{"compound": "one Cu atom on free-standing monolayer h-BN with a single B vacancy, at 4% biaxial tension", "system": "where it lands", "method": "r²SCAN+rVV10", "net Bader charge of Cu [e]": 1.05, "Hirshfeld magnetic moment of Cu [μ_B]": 0.84, "total spin magnetic moment [μ_B]": 2, "shortest copper–nitrogen distance [Å]": 1.82}
{"compound": "GaP", "space_group": "F-43m", "system": "interstitial Cu at the intrinsic stacking fault on (111), charge +1", "method": "r²SCAN (VASP)", "net atomic charge of Cu from Bader analysis, lowest-energy site in the fault [e]": 0.2, "d_min(Cu–P) at the minimum-energy site in the fault [Å]": 2.287, "Bader charge of Cu far from the fault [e]": 0.3, "shortest Cu–P bond length far from the fault [Å]": 2.391}
{"compound": "interstitially incorporated Cu in amorphous Nb2O5", "system": "charge +2, mean over cells' lowest sites", "method": "r2SCAN", "remark": "a learned potential made the glass", "net Bader charge of Cu [e]": 1.26, "total spin magnetic moment [μ_B]": 1}
{"compound": "substitutional Cu on the Ru site in amorphous Ru50Ta50", "system": "mean over sites", "method": "r2SCAN", "remark": "a learned potential made the glass", "net Bader charge of Cu [e]": -0.44, "Bader volume of Cu [Å³]": 12.7, "local moment on the Cu atom [μ_B]": 0.0, "minimum interatomic distance to Cu [Å]": 2.51}
{"compound": "a-SiO2 with one OH per six Si and one extra Cu atom", "system": "charge 0, mean over cells", "method": "r2SCAN", "remark": "the glass is a bond-switching model", "Bader charge of Cu at the transition state of migration [e]": 0.71, "saddle-point net spin moment for migration [μ_B]": 1, "nearest-neighbor distance of Cu at the transition state of migration [Å]": 1.49, "host strain energy at the saddle point of the hop [eV]": 5.07}
{"compound": "HfC", "space_group": "Fm-3m", "system": "vacancy-assisted copper migration, on C's site, paired with a vacancy of C", "method": "r2SCAN", "q_Bader(Cu) at the transition state [e]": -0.84, "local magnetic moment on Cu in the transition state [μ_B]": 0.0, "relaxation volume at the saddle point [Å³]": 15.9, "nearest copper-carbon distance at the transition state [Å]": 2.03, "nearest copper-hafnium distance at the transition state [Å]": 2.45}
{"compound": "Cu2O", "space_group": "Pn-3m", "system": "N on O's site next to a vacancy of O, charge -1, atom: Cu with 1 O at 1.95 Å and 3 Cu at 2.44 Å, 1.4 Å from the defect", "method": "r2SCAN", "remark": "the vacancy's electrons may be shared out unevenly", "Cu Bader charge q (ground state) [e]": 0.22, "defect-induced change in the Bader charge on copper [e]": -0.33}
{"compound": "Rh", "space_group": "Fm-3m", "system": "Cu migration by the vacancy mechanism, on Rh's site, paired with a vacancy of Rh", "method": "r2SCAN", "q_Bader(Cu) at the transition state [e]": 0.19, "local magnetic moment on Cu in the transition state [μ_B]": 0.0, "relaxation volume at the saddle point [Å³]": -4.1, "nearest copper-rhodium distance at the transition state [Å]": 2.42}
{"compound": "interstitially incorporated Cu in amorphous Zr41Si11N48", "system": "relaxed from the largest voids, mean over sites", "method": "r2SCAN", "remark": "a learned potential made the glass", "net atomic charge of Cu at its resting site from Bader analysis [e]": 0.02, "V_B(Cu), relaxed site [Å³]": 15.0, "magnetic moment of Cu at rest (not at a saddle point) [μ_B]": 0.0, "separation of the copper atom from its closest neighbor in the relaxed state [Å]": 2.00}
{"compound": "interstitially incorporated Cu in amorphous GeO2", "system": "charge +1, mean over cells' lowest sites", "method": "r2SCAN", "remark": "a learned potential made the glass", "net Bader charge of Cu [e]": 0.74, "total spin magnetic moment [μ_B]": 0}
{"compound": "MoSi2", "space_group": "I4/mmm", "system": "copper interstitial (Cu(i))", "method": "r2SCAN", "Cu Bader charge [e]": -1.85, "atomic magnetic moment of copper [μ_B]": 0.0, "relaxation volume [Å³]": 16.8, "closest Cu-Si contact [Å]": 2.09, "closest Cu-Mo contact [Å]": 2.58}
{"compound": "TiAlN2", "space_group": "I4_1/amd", "system": "diffusion of the Cu(N)-Vac(N) complex, an ordered alloy", "method": "r2SCAN", "QTAIM charge of Cu in the ground-state configuration [e]": -1.94, "magnetic moment of Cu in the lowest-energy state [μ_B]": 0.0, "defect-induced volume change upon relaxation, lowest-energy state [Å³]": 10.6, "nearest copper-aluminum separation in the lowest-energy state [Å]": 2.14, "nearest copper-titanium separation in the lowest-energy state [Å]": 2.24}
{"compound": "adsorbate-free Cu(111)", "system": "surface Cu atom (bonded to 9 Cu, and to C of the adsorbate; 0.1 Å above the adsorbate-free surface's top heavy atom; one of 3 alike) beside reacted ZnEt2 (split into C2H5Zn (on Cu) and C2H5 (on Cu)), coverage 0.67 per nm²", "method": "r²SCAN on r²SCAN+rVV10 geometries", "remark": "other products may be lower", "ground-state QTAIM charge of Cu [e]": 0.12, "atoms-in-molecules (AIM) charge on Cu with the core vacancy present and its charge counted [e]": 0.61, "spread of initial-state Cu 2p3/2 binding-energy shifts over like sites (maximum minus minimum) [eV]": 0.06}
{"compound": "WC", "space_group": "P-6m2", "system": "vacancy-assisted copper migration, on W's site, paired with a vacancy of W", "method": "r2SCAN", "q_Bader(Cu) at the transition state [e]": 0.54, "local magnetic moment on Cu in the transition state [μ_B]": 0.0, "relaxation volume at the saddle point [Å³]": -0.5, "nearest copper-carbon distance at the transition state [Å]": 2.25, "nearest copper-tungsten distance at the transition state [Å]": 2.81}
{"compound": "extra copper atom in a borosilicate glass with four B to 15 Si atoms", "system": "charge 0, mean over cells", "method": "r2SCAN", "remark": "the glass is a bond-switching model", "Bader charge of Cu in the initial-state minimum before the hop [e]": 0.18, "total magnetization at the starting point of the migration path [μ_B]": 1, "closest-atom distance from Cu at the starting site for migration [Å]": 2.15, "strain energy of the amorphous host at the initial state of the hop [eV]": 0.30}
{"compound": "one Cu atom on a free-standing GaSe monolayer missing one Se atom from its upper face", "system": "where it lands from above", "method": "r²SCAN+rVV10", "net Bader charge of Cu [e]": -0.17, "Hirshfeld magnetic moment of Cu [μ_B]": 0.22, "total spin magnetic moment [μ_B]": 1, "shortest copper–gallium distance [Å]": 2.35}
{"compound": "RuTi", "space_group": "Pm-3m", "system": "vacancy-assisted copper migration, on Ti's site, paired with a vacancy of Ti", "method": "r2SCAN", "q_Bader(Cu) at the transition state [e]": -0.10, "local magnetic moment on Cu in the transition state [μ_B]": 0.0, "relaxation volume at the saddle point [Å³]": -3.9, "nearest copper-ruthenium distance at the transition state [Å]": 2.68, "nearest copper-titanium distance at the transition state [Å]": 2.95}
{"compound": "Ta5N6", "space_group": "P6_3/mcm", "system": "copper dopant on a tantalum site (Cu(Ta)), the lowest of the inequivalent sites", "method": "r2SCAN", "Cu Bader charge [e]": 0.79, "atomic magnetic moment of copper [μ_B]": 0.0, "relaxation volume [Å³]": -0.7, "closest Cu-N contact [Å]": 2.18, "closest Cu-Ta contact [Å]": 2.79}
{"compound": "added Cu atom in a-SiCN:H (H content 39 at.%)", "system": "charge +1, mean over cells", "method": "r2SCAN", "remark": "the glass is a bond-switching model", "Bader charge of Cu in the initial-state minimum before the hop [e]": 0.49, "total magnetization at the starting point of the migration path [μ_B]": 0, "closest-atom distance from Cu at the starting site for migration [Å]": 1.67, "strain energy of the amorphous host at the initial state of the hop [eV]": 1.21}
{"compound": "interstitially incorporated Cu in amorphous TiN", "system": "relaxed from the largest voids, mean over sites", "method": "r2SCAN", "remark": "a learned potential made the glass", "net atomic charge of Cu at its resting site from Bader analysis [e]": 0.11, "V_B(Cu), relaxed site [Å³]": 12.7, "magnetic moment of Cu at rest (not at a saddle point) [μ_B]": 0.0, "separation of the copper atom from its closest neighbor in the relaxed state [Å]": 1.94}
{"compound": "Au", "space_group": "Fm-3m", "system": "Cu_Au at the ISF on the (111) plane", "method": "r²SCAN (VASP)", "Bader charge on Cu at the site closest to the fault plane [e]": 0.5, "closest copper–gold contact at the position nearest the plane of the fault [Å]": 2.864, "Cu off-site displacement (site nearest the fault plane) [Å]": 0.01, "Bader charge of Cu far from the fault [e]": 0.5, "shortest Cu–Au bond length far from the fault [Å]": 2.861, "Cu off-site displacement (far from the fault plane) [Å]": 0.00}
{"compound": "WSi2", "space_group": "I4/mmm", "system": "Cu on Si's site", "method": "r2SCAN", "Cu Bader charge [e]": -0.18, "atomic magnetic moment of copper [μ_B]": 0.0, "relaxation volume [Å³]": 0.7, "closest Cu-Si contact [Å]": 2.50, "closest Cu-W contact [Å]": 2.66}
{"compound": "NbC", "space_group": "Fm-3m", "system": "vacancy-assisted copper migration, on C's site, paired with a vacancy of C", "method": "r2SCAN", "QTAIM charge of Cu in the ground-state configuration [e]": -0.89, "magnetic moment of Cu in the lowest-energy state [μ_B]": 0.0, "defect-induced volume change upon relaxation, lowest-energy state [Å³]": 7.9, "nearest copper-niobium separation in the lowest-energy state [Å]": 2.43}
{"compound": "ZrB2", "space_group": "P6/mmm", "system": "Cu(i) diffusion", "method": "r2SCAN", "q_Bader(Cu) at the transition state [e]": -0.36, "local magnetic moment on Cu in the transition state [μ_B]": 0.0, "relaxation volume at the saddle point [Å³]": 17.5, "nearest copper-boron distance at the transition state [Å]": 2.01, "nearest copper-zirconium distance at the transition state [Å]": 2.08}